DFT results

Crystal; Space group; Case; Method; Remark; Directional harmonic mean hole mass ⟨1/mh*⟩⁻¹ [m_0]
MgZnGe2O6; Cm, monoclinic; -; DFT (PBEsol); doubtful; 4.031
cubic ZrO2; Fm-3m; -; DFT (PBEsol); -; 0.696
Ba2TiSnO6; P4/mmm, tetragonal; under uniaxial strain of +2% in the [001] direction, other dimensions fixed; DFT (PBEsol); doubtful; 1.116
ordered GaSe0.75S0.25; Cm, monoclinic; -; r2SCAN+D3(BJ); -; 0.361